DFT results

A surface Hf atom (bonded to 6 O, and to N of the adsorbate; 0.9 Å below the adsorbate-free surface's top heavy atom; one of 2 alike) beside intact adsorbed Sn(NMe2)4 on bare m-HfO2(-111) surface (θ = 0.76 nm⁻²) was studied in PBEsol ΔSCF on r2SCAN+rVV10 geometries (remark: its lab check passed, but had no case like this; its calibration, in a metal, may not carry over; less sure for a transition metal in a compound), where its Hf 4f7/2 core ionization energy (relative to the vacuum level of the surface with no adsorbate, calibrated using one experimental peak) equals 21.01 eV.